- InGaO3 II: DFT (LDA) formation energy per atom -2.04 eV atom⁻¹